{"formula": "gas-phase dissociation ZrF4(NMe3)⁺ (in loosely held pieces) → ZrF4 + NMe3⁺", "xc": "ωB97M-V//ωB97X-D3(BJ)", "remark": "not checked against measurements", "ΔE_diss(0 K) [eV]": 0.24}
{"formula": "Cl on the Si site at the coincidence interface between tetragonal WSi₂(110) and Ti-terminated TiN(111)", "case": "on the most open Si position, 1 solute per 0.71 nm², 4:9 surface-cell ratio, 0.2° in-plane rotation, TiN under 1.2% and 0.4% strain", "xc": "r²SCAN", "remark": "not checked against measurements; an idealized interface, with no sites tried inside the TiN", "segregation energy relative to a substitutional site in bulk WSi₂ (negative = favorable segregation) [eV]": -1.36}
{"formula": "polar orthorhombic (Pca21) Hf0.5Zr0.5O2 with Ca on 3.12% of the cation sites and compensating vacancies on 1.56% of the O sites", "case": "(111) film at -3% biaxial strain, one quasi-random Zr16Hf15CaO63 cell, single domain, axis 1 the long one and 3 along the polarization as counted from fluorite", "xc": "r²SCAN+rVV10", "remark": "not checked against measurements", "stress-form piezoelectric constant (e33) [C/m²]": -2.44, "stress-form piezoelectric constant (e31) [C/m²]": -0.83, "stress-form piezoelectric constant (e32) [C/m²]": -2.09, "stress-form piezoelectric constant (e15) [C/m²]": -0.06, "stress-form piezoelectric constant (e24) [C/m²]": 0.74}
{"formula": "bare W(110) versus amorphous Si3N4 with 4.3 NH2 and 4.3 NH per nm²", "case": "initial uptake of bis(cyclopentadienyl)dimethylhafnium after the inhibitor butanal (100 Pa; a layer with a one-molecule gap in each cell wherever it stays), precursor at 10 Pa", "xc": "transition-state theory on rev-vdW-DF2//r²SCAN+rVV10 (no better than guessing on published processes)", "remark": "this method missed its lab check on sticking probabilities; first steps on ideal surfaces, not a film's selectivity; one patch of a glass that a learned potential made; the slab has a lower form; this approach missed its lab check on selectivity; uptake on W(110) is rough", "log10 of the ratio of the uptake rate on W(110) to that on Si₃N₄ at 150 °C": 5.7, "log10 of the ratio of the uptake rate on W(110) to that on Si₃N₄ at 250 °C": 4.7}
{"formula": "gaseous Ta(NtBu)H", "case": "name: (tert-butylimido)hydridotantalum", "xc": "CCSD(T)//ωB97X-D3(BJ)", "remark": "not checked against measurements; a ground state's spin is unsure; lacks the spin-orbit correction; spin-contaminated", "vertical electron affinity (VEA) [eV]": 0.92, "adiabatic electron affinity (AEA) [eV]": 1.03}
{"formula": "Mn-substituted polar orthorhombic HfO₂ with Mn on 9.38% of cation sites and 4.69% of the O sites vacant to compensate it", "case": "σ = 0, Hf₂₉Mn₃O₆₁ SQS (one configuration), monodomain, direction 1 = longest axis, direction 3 = +P defined from the fluorite structure", "xc": "PBEsol", "remark": "not checked against measurements; the polar phase is strongly distorted", "elastic stiffness constant C44 [GPa]": 63, "elastic stiffness constant C55 [GPa]": 40, "elastic stiffness constant C66 [GPa]": 61}
{"formula": "clean (111) surface of rhodium", "case": "surface Rh atom (bonded to 9 Rh, and to Cl and Al of the adsorbate; 0.1 Å above the adsorbate-free surface's top heavy atom) beside the adsorbed product of the step AlCl3 → AlCl2* + Cl*, areal coverage of 1.01 per square nanometer", "xc": "RPBE ΔSCF on r²SCAN+rVV10 geometries", "remark": "its lab check passed, but had no case like this; the product may have lower forms", "Rh 3d5/2 core-level binding energy (CLBE, Fermi-level reference, aligned to one measured peak) [eV]": 307.00, "Rh 3d5/2 chemical shift referenced to the substrate's own Rh 3d5/2 line [eV]": -0.22}
{"formula": "the reaction Mo(cyclo[C(CHCH3)CHCHCHCHCH])* → Mo* + cyclo[C(CHCH3)CHCHCHCHCH]* on Mo(110)", "xc": "rev-vdW-DF2", "remark": "close to its periodic image, so may depend on the cell's size", "transition-state Mo–C bond length for the bond being broken [Å]": 2.98, "magnitude of the imaginary frequency at the transition state in the rigid-slab approximation [1/cm]": 37, "net atomic Bader charges summed over the adsorbate in the transition state [e]": -1.40, "change in forward activation energy on including zero-point energy [eV]": -0.01}
{"formula": "cubic AlAs", "case": "selenium substituting for arsenic (Se_As), using elemental reference phases for the atomic chemical potentials", "xc": "rev-vdW-DF2 with HSE06 band edges", "remark": "not checked against measurements", "formation energy with the Fermi level at midgap [eV]": -0.34, "energetically most favorable charge state, Fermi level halfway between VBM and CBM [e]": 1}
{"formula": "CoSi₂(110), Co/Si-terminated: cyclo[CH(SiCl₃)CHCHCHCH]* → cyclo[CH(SiCl₂)CHCHCHCH]* + Cl*", "xc": "harmonic transition-state theory on RPBE//rev-vdW-DF2", "log₁₀ of the forward rate constant kf (s⁻¹) at 200 °C": -0.4, "log₁₀ of the forward rate constant kf (s⁻¹) at 300 °C": 1.8, "log₁₀ of the forward rate constant kf (s⁻¹) at 400 °C": 3.2, "log10 of the reverse reaction rate per site in s⁻¹ at unit coverages and 300 °C": -2.3, "log10 of the reactive uptake coefficient per gas-surface collision at T = 300 °C": -18.4}
{"formula": "aqueous SiF₃-OSi(NH₂)₃ + HF + H₃O⁺ reaction (Si–O cleavage, silicon oxynitride cluster model)", "case": "associative reaction path, 1 M etchant as a preformed complex, 3 added explicit waters", "xc": "LC-ωPBE-D3(BJ)/SMD//B3LYP-D4", "remark": "this method missed its lab check; in ωB97M-V/SMD it lies below a neighboring minimum, so is no barrier from that side", "Gibbs free energy of TS3 (H transfer) relative to the separated reactants at 25 °C [kJ/mol]": -52.4}
{"formula": "interstitial H near the interface of amorphous HfO2 on amorphous InGaZn4O7", "case": "3.4 Å into the amorphous InGaZn4O7 from interface 1, bonded to 1 O at charge +1, bonded to 2 Zn at charge -1", "xc": "r²SCAN", "remark": "one site in one model; a metastable level in HSE06; the glass itself may hold the carrier; a charge may be bound only by the small cell; the same calculation in HSE06 missed its lab check", "E(0/-1) − EV, with EV of amorphous InGaZn₄O₇ [eV]": 0.67}
{"formula": "GaN", "sg": "F4̄3m, cubic", "case": "Sn_N at the (111) intrinsic stacking fault, charge state -1", "xc": "r²SCAN", "remark": "not checked against measurements", "dopant segregation energy at the site closest to the fault plane, taken from the side of the polar fault with the lower dopant energy, negative values meaning segregation is favored [eV]": 0.227, "dopant segregation energy at the most favorable site near the fault, taken from the side of the polar fault with the lower dopant energy, negative values meaning segregation is favored [eV]": 0.095}
{"formula": "HfO2/SiO2 on Si(001) (model 2)", "case": "Si atom (bonded to 4 O at 1.60 to 1.63 Å; 2.2 Å into the amorphous SiO2 from the Si/SiO2 interface at the channel's lower face) in a stack", "xc": "HSE06 ΔSCF", "remark": "atoms' shifts narrowly missed their lab check; one small model of the interface; the frozen core made Si's shifts 12% too large in test molecules; includes this model's interface dipole", "Si 2p binding energy shift relative to the average inside the Si layer [eV]": 3.66}
{"formula": "reaction Ru(CO)* → Ru* + CO* on Ru(0001) precovered with 9.8 CO per nm²", "case": "surface cell area 1.02 nm²", "xc": "RPBE//rev-vdW-DF2", "remark": "only an estimate, as no saddle converged", "TS energy shift, covered minus clean surface, gas-referenced [eV]": 1.46}
{"formula": "the reaction CH3C(O)CHCCH2* → CH3C(O)CHCCH* + H* on Al/Ir-terminated IrAl(110)", "xc": "rev-vdW-DF2", "remark": "this method missed its lab check", "activation barrier relative to the adsorbed reactant [eV]": 0.52, "transition-state energy referenced to the vapour-phase reactant [eV]": -2.24}
{"formula": "HfO₂ in the tetragonal P42/nmc structure with La replacing 6.25% of the cations and F replacing 3.12% of the anions", "case": "zero stress, one Hf₃₀La₂O₆₂F₂ special quasirandom structure (SQS)", "xc": "PBEsol", "remark": "not checked against measurements; the tetragonal cell is distorted, and is tetragonal only on average", "direction-averaged optical permittivity": 5.01}
{"formula": "alpha-cristobalite SiO₂ (101) surface carrying 4.9 × 10¹⁴ single silanols/cm²", "case": "band of the Si-O stretch of OH bonded to Si (mixed with the motion of the slab's own bonds; bend of OH bonded to Si; the higher in wavenumber of 2 such; one mode per cell) at the reacting site after the step O-H* + HfCl4 → O-HfCl3* + HCl, cell area 1.6 nm²", "xc": "PBEsol", "remark": "such values missed their lab check in r2SCAN+rVV10; the product may have lower forms", "harmonic vibrational frequency [1/cm]": 953}
{"formula": "the gas-phase dissociative ionization e⁻ + CF3CF2CH3 → C2F5⁺ + CH3 + 2 e⁻", "case": "parent molecule: 1,1,1,2,2-pentafluoropropane", "xc": "PBE0-D3(BJ)//ωB97X-D3(BJ)", "thermochemical threshold at 0 K [eV]": 13.36}
{"formula": "MgO", "sg": "Fm3̄m, cubic", "case": "boron substituting for magnesium (B_Mg), charge state -1, off-center B, free-carrier scattering neglected", "xc": "PBEsol (partly with r²SCAN force constants) + T-matrix and Boltzmann transport", "remark": "the same calculation in r2SCAN missed its lab check on dopants that give free carriers; the defect's scattering is probably a little low", "defect density threshold for 10% suppression of κph at T = 300 K [cm⁻³]": 1.8e+19, "defect density threshold for 50% suppression of κph at T = 300 K [cm⁻³]": 2.6e+20}
{"formula": "scission of surface-bound CHC into surface-bound CH and a carbon adatom on the Si termination of NiSi₂(111)", "xc": "harmonic transition-state theory on RPBE//rev-vdW-DF2", "remark": "the surface itself rearranges", "log₁₀ of the forward rate constant kf (s⁻¹) at 200 °C": -12.4, "log₁₀ of the forward rate constant kf (s⁻¹) at 300 °C": -8.0, "log₁₀ of the forward rate constant kf (s⁻¹) at 400 °C": -4.9, "log10 of the reverse reaction rate per site in s⁻¹ at unit coverages and 300 °C": 2.8}
{"formula": "wurtzite AlN", "case": "gold substituting for aluminum (Au_Al), growth conditions chosen to minimise the dopant's formation energy, chemical potentials of 0 eV (Au) and -2.23 eV (Al) referenced to the elements", "xc": "r²SCAN with HSE06 band edges", "remark": "the defect may not keep this charge in a larger cell; an unsure finite-size correction; not checked against measurements", "E_form at the VBM (q = +3) [eV]": 5.24}
{"formula": "anatase TiO2 with 1 Zn for Ti and 2 F for O in 8 formula units", "case": "lowest arrangement found, stress-free, space group P-42m, the ideal anatase cell's axes a ≤ b, single domain at 0 K and fixed strain", "xc": "r²SCAN+rVV10 with PBEsol's Born charges and ε∞", "remark": "this method missed its lab check", "b-axis relative permittivity between −1 and +1 MV/cm": 55.6, "b-axis polarisation at 1 MV/cm relative to zero field [μC/cm2]": 4.83, "stored energy density U under an electric field of 1 MV/cm along b [J/cm³]": 2.39}
{"formula": "CaPt₂Ge₂", "sg": "P4/nmm, tetragonal", "case": "structure optimized with r2SCAN", "xc": "r²SCAN + Boltzmann transport with a constant mean free path", "remark": "this method missed its lab check; the mean Hall coefficient's sign depends on the scattering that is assumed; the bands' parts of the mean Hall coefficient nearly cancel, so unequal scattering could change even its sign; so anisotropic that a polycrystal's value can lie far from the mean", "ordinary low-field Hall coefficient RH for B ∥ a at 295 K (negative for electrons) [×10⁻¹⁰ m³/C]": 0.732, "initial slope dρ_H/dB of the ordinary Hall resistivity at 295 K for B ∥ c (negative if electron-like) [×10⁻¹⁰ m³/C]": -0.053, "ordinary RH at 295 K (low-field limit, directional average, negative if electron-like) [×10⁻¹⁰ m³/C]": 0.470}
{"formula": "bare C54-TiSi2(001)", "case": "tetrakis(dimethylamido)hafnium adsorbed on a full inhibitor layer of (dimethylamino)trimethylsilane (bound by SiMe3(NMe2) → SiC3H9* + C2H6N*; 1.3 per nm²), less one molecule per cell,, 1.57 nm² cell, gas at 10 Pa", "xc": "transition-state theory on rev-vdW-DF2//r²SCAN+rVV10", "remark": "not checked against measurements; the inhibitors move aside, over an unknown barrier; the slab has a lower form; with estimated vibrations", "log10 of the equilibrium fractional coverage by the intact molecule at 250 °C, ignoring reactions": 0.0}
{"formula": "the aqueous cleavage of the Si-Si bond of Si(AsH2)(SiH3)(OH)-SiH3 (a cluster model of silicon with arsenic) by water", "case": "3 further explicit waters, in pure water, direct path with no adduct", "xc": "ωB97M-V/C-PCM//B3LYP-D4", "remark": "this method missed its lab check; in ωB97M-V/SMD it lies below a neighboring minimum, so is no barrier from that side", "free energy at 25 °C of the second activated complex (3 hydrogen transfers) relative to the sum of the individual reactant free energies [kJ/mol]": 101.4}
{"formula": "oxidation of the Ge–Ge bond in the germanium cluster model GeF₃–GeH₃ by peracetic acid in aqueous solution", "case": "multistep oxidation in 1 M etchant with 3 extra explicit solvent waters", "xc": "ωB97M-V/SMD//B3LYP-D4", "remark": "this method missed its lab check; the change with temperature is unreliable; B3LYP-D4 and ωB97M-V disagree, so the saddle may be misplaced; ωB97M-V's barriers for Ge and SiGe are far above those from measured etch rates", "maximum Gibbs energy rise from the reactants or any minimum to a later transition state at 80 °C [kJ/mol]": 87.2, "per-bond log10 TST rate (rate in s⁻¹) for 1 M etchant at T = 80 °C": 0.0}
{"formula": "the gas-phase reaction Al(OtBu)3 → Al(OtBu)2 + OtBu", "xc": "ωB97M(2)//PBE0-D3(BJ)", "remark": "not checked against measurements", "bond dissociation enthalpy, ΔH_298 [kJ/mol]": 491.7}
{"formula": "β-Ga₂O₃", "sg": "C2/m, monoclinic", "case": "hydrogen substituting for oxygen (H_O), threefold-coordinated O site with two tetrahedral Ga neighbors, +1 charge state, free-carrier scattering neglected, defect concentration 1×10²⁰ cm⁻³, directionally averaged", "xc": "r²SCAN + T-matrix and Boltzmann transport", "remark": "this method missed its lab check on dopants that give free carriers; the defect's scattering is probably a little low", "phonon thermal conductivity at 200 K [W/m·K]": 27.2, "phonon thermal conductivity at 400 K [W/m·K]": 12.5, "phonon thermal conductivity at 600 K [W/m·K]": 8.20}
{"formula": "PH₂F → PHF + H (gas phase)", "xc": "PBE0-D3(BJ)//ωB97X-D3(BJ)", "remark": "not checked against measurements", "bond cleavage energy at 0 K [eV]": 3.17}
{"formula": "O-vacancy defect near the Hf₀.₅Zr₀.₅O₂(100) (orthorhombic)/SiO₂ (amorphous) interface", "case": "5.0 Å into the amorphous SiO2 from interface 1, total charge 0, reaction: Si-Si + a free H atom → Si• + H-Si, or a bridge of H", "xc": "HSE06", "remark": "one path at one site in one model; may include a change elsewhere in the stack; not checked against measurements", "energy of the initial state relative to the neutral site alone and a free H atom [eV]": 0.03, "energy of the transition state relative to the neutral site alone and a free H atom [eV]": 0.08, "energy of the final state relative to the neutral site alone and a free H atom [eV]": -1.33}
{"formula": "amorphous In-Ga-Zn oxide (In:Ga:Zn = 5:1:6)", "case": "O atom (bonded to 4 In; 3.18 Å from the defect) at an O vacancy (charge +2; the missing O was bonded to 2 In and 2 Zn; nearest metals In at 2.5 Å, Zn at 2.6 Å, Zn at 2.6 Å, Zn at 2.6 Å and In at 2.7 Å)", "xc": "LAK on r²SCAN geometries", "remark": "such values missed their lab check; a learned potential made the glass", "¹⁷O QCC (C_Q) [MHz]": 3.49}